Computed values

PBEsol on HSE06 geometries predicts that Cd at the Ga position neighboring Mn at the Ga position in GaN (charge -1, spin 2, about Cs symmetry, nucleus: Ga with 4 N at 1.92 to 1.96 Å, 3.2 Å from the atom with the most spin, mean of 2 alike) (remark: the isotropic part lacks core polarization) has an isotropic ⁶⁹Ga hyperfine coupling a of 17.6 MHz and an axial ⁶⁹Ga hyperfine coupling b (A∥ = a + 2b) of 1.03 MHz.